tetragonal CdPbSe2 (P-4m2); PET-OMAD-S (machine-learned potential); formation energy from the elements: -0.39 eV atom⁻¹
tetragonal YScGa2N4 (P4mm); LDA (remark: doubtful: it includes the strain energy of another functional's geometry); formation energy from the elements: -1.23 eV atom⁻¹
CrB-type NbB (Cmcm); RPBE; formation energy from the elements: -0.80 eV atom⁻¹
BaAg2S2 (P-3m1); r2SCAN (remark: doubtful: it includes the strain energy of another functional's geometry); formation energy from the elements: -1.05 eV atom⁻¹
ε-TiH2; PET-OMat-S (machine-learned potential); formation energy from the elements: -0.51 eV atom⁻¹ [experimental value: formation enthalpy -144.3 kJ/mol, or -0.4985 eV/atom (298.15 K)]
Sn2ZnO3 (P-3m1); r2SCAN; formation energy from the elements: -0.93 eV atom⁻¹
hexagonal NiCu3 (P-6m2); PBE; formation energy from the elements: 0.02 eV atom⁻¹
NaCl-type ZnSe; TPSS (remark: doubtful: it includes the strain energy of another functional's geometry); formation energy from the elements: -0.43 eV atom⁻¹ [experimental value: ZnSe (F-43m): formation enthalpy -163 kJ/mol (298 K)]
InGa3P4 (P-4m2); r²SCAN+D3(BJ) (remark: doubtful: it includes the strain energy of another functional's geometry); formation energy from the elements: -0.45 eV atom⁻¹
orthorhombic WTiCSi (Pmm2); revTPSS (remark: doubtful: it includes the strain energy of another functional's geometry); formation energy from the elements: -0.22 eV atom⁻¹
trigonal NbW2 (P-3m1); PET-OMAD-S (machine-learned potential); formation energy from the elements: -0.04 eV atom⁻¹
MgZn2O3 (I4/mmm); PBEsol; formation energy from the elements: -1.84 eV atom⁻¹
tetragonal HfSnTiN3 (I4mm); vdW-DF-cx (remark: doubtful: it includes the strain energy of another functional's geometry); formation energy from the elements: -1.19 eV atom⁻¹
trigonal HgZn2S3 (P3m1); PBEsol; formation energy from the elements: -0.57 eV atom⁻¹
trigonal NbSiC2 (P3m1); PET-OMat-S (machine-learned potential); formation energy from the elements: 0.14 eV atom⁻¹
cubic LiMgPdSn (F-43m); PET-OMAD-S (machine-learned potential); formation energy from the elements: -0.62 eV atom⁻¹